Simulation summary

[SevenNet-0 (machine-learned potential)] Ba2Ca2As2O (I4/mmm): formation energy per atom = -1.75 eV per atom
[PBEsol] Au4Al3 (I4/mmm), shear strain of +3.6% between the [110] and [001] directions (remark: without LO-TO splitting): top zone-centre optical mode = 350 cm⁻¹